| Formula | Space group | Case | Functional | Result |
|---|---|---|---|---|
| face-centered cubic K | - | - | PBE | near-Fermi-level density of states (DOS, window half-width ≈ 0.2 eV) 0.768 states/eV per atom; average vF 8.092 10⁵ m/s; total energy with respect to the body-centered cubic phase 0.70 meV atom⁻¹ |
| Co2SiGe | P4/mmm | - | PBEsol | near-Fermi-level density of states (DOS, window half-width ≈ 0.2 eV) 0.844 states/eV per atom; average vF 2.789 10⁵ m/s; spin polarization near EF -52.20 %; maximum site-projected spin moment 0.602 μB |
| Al₄Mo₃Ti₃ | Amm2 | - | LDA | near-Fermi-level density of states (DOS, window half-width ≈ 0.2 eV) 0.427 states/eV per atom |
| LaZn₂ | Imma | biaxial ε∥ = +0.8%, (001) plane | r2SCAN | near-Fermi-level density of states (DOS, window half-width ≈ 0.2 eV) 0.792 states/eV per atom; strain energy 0.612 meV atom⁻¹; average in-plane stress (tensile positive) 0.684 GPa |